* AgAu2Cu2 in C2/m: rev-vdW-DF2 (remark: doubtful: it includes the strain energy of another functional's geometry) ΔE_mix vs. C2/m Au₃Cu₂ and C2/m Ag₃Cu₂ -25.70 meV atom⁻¹